Calculated properties

| Crystal | Space group | Case | Method | Theoretical energy band gap [eV] |
|---|---|---|---|---|
| CuC4N2H4Cl2 | C2/m | at 3 GPa | rVV10 | 0.38 |